Computed values

compound & symmetry & method & remark & ω$_{max}$(Γ) [cm-1] \\
\hline
NbCoRuSi$_{2}$ & I$\bar{4}$m2 & HSE12 & doubtful: the cells may be in different spin or electronic states, so their differences needn't come from the stated change; without LO-TO splitting & 554 \\